Simulation summary

When Ga on Al's site next to Mg on Al's site in wurtzite AlN [P63mc] (charge 0, spin 1/2, about Cs symmetry, nucleus: Al with 4 N at 1.88 to 1.89 Å, 2.89 Å from the atom with the most spin) is calculated with PBEsol on HSE06 geometries, the quadrupole coupling constant C$_{Q}$(²⁷Al) is 1.61 MHz and the net unpaired spin inside the atomic Voronoi polyhedron is -0.002 electrons.